wurtzite GaN (P6$_{3}$mc, #186), nitrogen monovacancy (V_N), q = +1
functional: r2SCAN + T-matrix
remark: not checked against measurements; the defect's scattering is probably a little low; a charged defect's resonance can depend on the cell's size; a lower structure may have been missed; this charge state may not be the stable one
lowest resonant phonon-scattering frequency (sharp or broad, from the scattering phase shifts): 2.5 THz

zinc-blende BP (F-43m), O on P's site, charge +1
functional: PBEsol (partly with r2SCAN force constants) + T-matrix
remark: not checked against measurements
lowest resonant phonon-scattering frequency (sharp or broad, from the scattering phase shifts): 9.5 THz

4H-SiC (P6$_{3}$mc, #186), silicon monovacancy (V_Si), 4H, Si(k) site, q = +2
functional: HSE06 (partly with r2SCAN force constants) + T-matrix
remark: not checked against measurements; the defect's scattering is probably a little low; a charged defect's resonance can depend on the cell's size; the change in the bonds probably reaches beyond the atoms calculated; rough, as its electronic state depends on the k-points; a lower structure may have been missed; this charge state may not be the stable one
lowest resonant phonon-scattering frequency (sharp or broad, from the scattering phase shifts): 7.5 THz

ZnInGaO$_{4}$ (R3m, #160), Be replacing In, ordered structure, charge state -1, off-center Be
functional: PBEsol (partly with r2SCAN force constants) + T-matrix
remark: not checked against measurements; the defect's scattering is probably a little low; a charged defect's resonance can depend on the cell's size; the real, disordered material conducts heat much less well
lowest resonant phonon-scattering frequency (sharp or broad, from the scattering phase shifts): 3.9 THz

monoclinic HfO$_{2}$, Al replacing Hf, q = -1
functional: PBEsol (partly with r2SCAN force constants) + T-matrix
remark: not checked against measurements; the defect's scattering is probably a little low; a charged defect's resonance can depend on the cell's size; the host's anharmonic force constants fit less well than usual
lowest resonant phonon-scattering frequency (sharp or broad, from the scattering phase shifts): 4.2 THz

diamond (C), interstitial Na, q = -1
functional: r2SCAN + T-matrix
remark: not checked against measurements
lowest resonant phonon-scattering frequency (sharp or broad, from the scattering phase shifts): 8.4 THz

monoclinic Ga$_{2}$O$_{3}$, Si replacing Ga, tetrahedral gallium position, defect charge +1
functional: r2SCAN + T-matrix
remark: not checked against measurements; the defect's scattering is probably a little low; a charged defect's resonance can depend on the cell's size
lowest resonant phonon-scattering frequency (sharp or broad, from the scattering phase shifts): 5.8 THz

Ge-I, interstitial Au, q = +1
functional: PBEsol (partly with r2SCAN force constants) + T-matrix
remark: not checked against measurements; the host's gap nearly or wholly closes in this functional; rough, as an atom is too loosely held to be harmonic; sensitive to a small gap between the defect's levels
lowest resonant phonon-scattering frequency (sharp or broad, from the scattering phase shifts): 0.70 THz

zinc-blende GaSb (F-43m), Y on Ga's site, neutral, Y relaxed off the site, like an interstitial beside a vacancy
functional: r2SCAN + T-matrix
remark: not checked against measurements
lowest resonant phonon-scattering frequency (sharp or broad, from the scattering phase shifts): 1.2 THz

2H-AlN, Li replacing Al, uncharged, 2 unpaired e⁻
functional: PBEsol (partly with r2SCAN force constants) + T-matrix
remark: not checked against measurements; leaves out scattering by the defect's spin or reorientation; the change in the bonds probably reaches beyond the atoms calculated; rough, as its electronic state depends on the k-points; sensitive to a small gap between the defect's levels
lowest resonant phonon-scattering frequency (sharp or broad, from the scattering phase shifts): 5.8 THz

monoclinic ZrO2 (P21/c), C on Zr's site, neutral, C relaxed off the site, like an interstitial beside a vacancy
functional: PBEsol (partly with r2SCAN force constants) + T-matrix
remark: not checked against measurements; the host's anharmonic force constants fit less well than usual
lowest resonant phonon-scattering frequency (sharp or broad, from the scattering phase shifts): 5.5 THz

β-Si3N4 (P63/m), Ti on Si's site, neutral
functional: r2SCAN + T-matrix
remark: not checked against measurements; this method makes the pure crystal's conductivity far too high
lowest resonant phonon-scattering frequency (sharp or broad, from the scattering phase shifts): 5.4 THz

zincblende GeSi (F$\bar{4}$3m, #216), interstitial C, ordered structure, charge state +1, 1 unpaired electron
functional: HSE06 (partly with r2SCAN force constants) + T-matrix
remark: not checked against measurements; leaves out scattering by the defect's spin or reorientation; from a small supercell, whose images affect the defect strongly; the real, disordered material conducts heat much less well
lowest resonant phonon-scattering frequency (sharp or broad, from the scattering phase shifts): 2.1 THz

zincite (ZnO), P replacing Zn, q = +3
functional: r2SCAN + T-matrix
remark: not checked against measurements; the defect's scattering is probably a little low; a charged defect's resonance can depend on the cell's size
lowest resonant phonon-scattering frequency (sharp or broad, from the scattering phase shifts): 2.1 THz

BN (F$\bar{4}$3m, #216), Zr replacing B, neutral charge state with 1 unpaired electron
functional: r2SCAN + T-matrix
remark: not checked against measurements; leaves out scattering by the defect's spin or reorientation; the force constants are rough
lowest resonant phonon-scattering frequency (sharp or broad, from the scattering phase shifts): 3.4 THz

zinc-blende GaP (F-43m), Cr on Ga's site, charge -1, 4 unpaired electrons
functional: HSE06 (partly with r2SCAN force constants) + T-matrix
remark: not checked against measurements; the defect's scattering is probably a little low; a charged defect's resonance can depend on the cell's size; leaves out scattering by the defect's spin or reorientation; rough, as its electronic state depends on the k-points
lowest resonant phonon-scattering frequency (sharp or broad, from the scattering phase shifts): 1.8 THz